Task: estimate the DFT-LDA result for the point defect Pt_{Au} (14-fold site) in calcium gold antimonide Ca4Au3Sb (space group I4/mmm) (1 in every 12 substituted) (remark: doubtful).
Answer: DOS near E_F (about ±0.4 eV) 0.461 states/eV per atom

Task: estimate the HISS result for the (001) face of zirconium tin oxide ZrSnO4 (space group C2/c) (3.8 Å thick).
Answer: EA 3.23 eV

Task: estimate the HISS result for ordered Cd0.5Hg0.5S0.5Se0.5 (space group Pmn21).
Answer: computed band gap 1.29 eV

Q: What does r²SCAN+SOC give for the (10-10) surface of Nb4W3Mo2 (space group P-3m1) (15.6 Å film)?
A: The DOS near E_F (about ±0.2 eV) is 0.734 states/eV per atom.

Task: estimate the r²SCAN result for the (100) face of Ti3MoGa2 intermetallic (space group Cmmm) (8.5 Å thick).
Answer: DOS near E_F (about ±0.2 eV) 0.952 states/eV per atom

Task: estimate the DD-RSH-CAM result for the point defect Ba_{Cs} (6-fold site) in cesium iridium fluoride Cs3IrF6 (space group C2/m) (1 in every 9 substituted).
Answer: computed largest energy gap near the Fermi level 6.785 eV, computed occupied-unoccupied gap 6.785 eV, net spin magnetic moment per cell 1 μB and largest atomic spin magnetic moment 0.684 μB

Task: estimate the r²SCAN result for the point defect Fe_{Mo} in beta-Mn-type Mo3Al2C (1 in every 12 substituted).
Answer: lattice parameter a 6.835 angstrom, mean dopant-site bond length (CN = 2) 2.057 angstrom and relative change in volume per atom -0.993 %

Task: estimate the r²SCAN result for the calcium sulfide Ca6S5 (space group C2/m) (remark: doubtful).
Answer: electron effective mass 0.61 m₀

Q: What does optB88-vdW give for Ca4ZnCdSi2 (space group P4/mmm) (remark: doubtful: it includes the strain energy of another functional's geometry)?
A: The mixing energy relative to Ca2ZnSi and Ca2CdSi in the Fm-3m structure is 0.156 meV/atom.

Q: What does GGA-PBEsol give for Ru5Co3 intermetallic (space group P3m1)?
A: The ΔH_f is 0.10 eV per atom.

Q: What does DFT-LDA give for the (010) face of gallium aluminum phosphide GaAl2P3 (space group Cmc21) (10.0 Å thick)?
A: The computed direct band gap is 1.720 eV.

Q: What does r²SCAN give for the (010) face of Sc2IrCoGa4 intermetallic (space group Amm2) (10.2 Å thick)?
A: The vacuum work function is 4.41 eV.

Task: estimate the r²SCAN+rVV10 result for the (101) face of Ti4CoSn intermetallic (space group P4/mcc) (8.0 Å thick).
Answer: DOS near E_F (about ±0.2 eV) 1.116 states/eV per atom

Task: estimate the r²SCAN result for Sr2Pd4InAs3 (space group C222).
Answer: lattice parameter a 6.199 angstrom, b 6.200 angstrom and cell length c 10.71 angstrom

Q: What does SG4 give for the copper silver niobium oxide CuAg3Nb4O12 (space group P1) (remark: doubtful: it includes the strain energy of another functional's geometry)?
A: The mixing energy relative to CuNbO3 and AgNbO3 in the P21/c structure is 16.14 meV/atom.

Task: estimate the BEEF-vdW result for the (101) face of MnAu4Ag intermetallic (space group P4/mmm) (9.4 Å thick) (remark: not the ground state; doubtful: it includes the strain energy of another functional's geometry).
Answer: specific surface energy 1.02 J/m^2

Q: What does r²SCAN give for a neutral Bi vacancy in Zr4Bi3 (space group I-43d) (28-atom cell)?
A: The DOS near E_F (about ±0.4 eV) is 0.738 states/eV per atom.

Task: estimate the HSE12s result for KHBr2 (space group I4/mcm).
Answer: computed largest energy gap near the Fermi level 5.629 eV and computed occupied-unoccupied gap 5.629 eV

Q: What does r²SCAN+rVV10 give for the point defect Ge_{Ga} (site 2 of 2) in ordered In0.2Ga0.8As0.4Sb0.6 (space group F222) (1 in every 12 substituted)?
A: The substitutional energy is 1.24 eV.

Q: What does DFT-LDA give for the (0001) surface of Ta2Co3Au2 (space group R-3m) (6.6 Å film) (remark: doubtful)?
A: The vacuum work function is 5.26 eV.

Q: What does HSE give for the (11-20) face of lanthanum zinc nitride La3ZnN (space group R-3c) (3.5 Å thick)?
A: The vacuum work function is 2.59 eV.

Q: What does rev-vdW-DF2 give for the lanthanum rhodium zinc germanide La2Rh4ZnGe3 (space group C222)?
A: The DOS near E_F (about ±0.4 eV) is 0.615 states/eV per atom.

Task: estimate the GGA-PBEsol result for the (110) surface of Pb4SnSeTe4 (space group I4mm) (9.5 Å film).
Answer: computed direct band gap 0.500 eV

Task: estimate the PET-OMat-S (machine-learned potential) result for ZrTaNi4 intermetallic (space group F-43m).
Answer: ν (Hill average) 0.341, longitudinal wave velocity of the polycrystalline aggregate 5.130 km/s, v_t (polycrystal) 2.519 km/s and Θ_D (elastic) 354.5 K